Formula & Symmetry & Case & Functional & Calculated band-gap energy [eV] \\
\hline
lanthanum tantalum silicide LaTaSi3 & P63/mmc & (11-20) surface plane, 9.3 Å film & HSEsol+SOC & 0.00 \\